Calculated properties

ordered Ga0.5Al0.5Sb (space group Cm) (+1.2% uniaxial strain along [100]) was studied in DFT (PBEsol), where its directionally averaged hole effective mass (harmonic mean) equals 0.096 m_0, its E_strained − E_unstrained equals 1.102 meV/atom and its uniaxial stress σ (positive in tension) equals 1.058 GPa.

Within optB88-vdW, SrC2-II (space group C2/c) (-3% uniaxial strain along [001]) (remark: doubtful) is found to have a directionally averaged hole effective mass (harmonic mean) of 5.385 m_0.

Measurements on unstrained TiO2 (anatase, I41/amd) find a hole mass of 0.8 m_e (298 K). Within GFN1-xTB (tight binding), TiO2 (space group Pnma) (+3% biaxial strain in the (001) plane) (remark: doubtful: it relaxed to a cell whose proportions differ from the given one's by over 8%) is found to have a directionally averaged hole effective mass (harmonic mean) of 1.060 m_0, an E_strained − E_unstrained of 4.363 meV/atom and an average in-plane stress (tensile positive) of 1.630 GPa.

Within GLLB-SC, Zn4S3Se (space group P3m1) (+2% uniaxial strain along [11-20]) is found to have a directionally averaged hole effective mass (harmonic mean) of 0.427 m_0.

Within r2SCAN meta-GGA, Ag3Cu5O4 (space group C2) is found to have a directionally averaged hole effective mass (harmonic mean) of 0.564 m_0.

Within DFT (PBE), ScSi2NbO8 (space group I-4m2) (+1.2% biaxial strain in the (001) plane) (remark: doubtful) is found to have a directionally averaged hole effective mass (harmonic mean) of 2.285 m_0.

2H-WTe2 (space group P63/mmc) was studied in optB88-vdW (remark: doubtful), where its directionally averaged hole effective mass (harmonic mean) equals 1.141 m_0.

Within DFT (PBEsol), CuAlAsCl (space group R3m) (-2.4% biaxial strain in the (0001) plane) is found to have a directionally averaged hole effective mass (harmonic mean) of 0.306 m_0, an E_strained − E_unstrained of 10.09 meV/atom and an average in-plane stress (tensile positive) of -3.148 GPa.

Within DFT (PBE), YInN2 (space group P4/nmm) is found to have a directionally averaged hole effective mass (harmonic mean) of 0.728 m_0, a G_Hill of 98.32 GPa, an E_Hill of 243.2 GPa, a single-crystal elastic constant C11 of 279.1 GPa and a single-crystal elastic constant C12 of 57.14 GPa.

ZrSn3S8 (space group R-3m) (-3% uniaxial strain along [0001], other dimensions held) was studied in DFT (PBE), where its directionally averaged hole effective mass (harmonic mean) equals 0.466 m_0, its E_strained − E_unstrained equals 5.591 meV/atom and its uniaxial stress σ (positive in tension) equals -2.374 GPa.

Within GLLB-SC, Pb5HgSTe5 (space group Cm) is found to have a directionally averaged hole effective mass (harmonic mean) of 0.386 m_0.

willemite-II Si3N4 (space group I-43d) (-2.4% biaxial strain in the (111) plane) was studied in DFT (PBEsol) (remark: doubtful), where its directionally averaged hole effective mass (harmonic mean) equals 1.259 m_0 and its E_strained − E_unstrained equals 21.97 meV/atom.